Simulation summary

gaseous W(CO)4(NMe3)⁻, doublet, anion of: tetracarbonyl(trimethylamine)tungsten
functional: ωB97X-D3(BJ)
Hirshfeld atomic charge of W: -0.01 e
least positive Hirshfeld partial charge among the CO ligands: -0.30 e
maximum Hirshfeld ligand charge q_max(CO): -0.26 e
sum of Hirshfeld atomic charges over the trimethylamine ligand: 0.13 e
unpaired spin population on tungsten from Hirshfeld analysis: 0.37
min. Hirshfeld spin pop., single carbonyl ligand: -0.06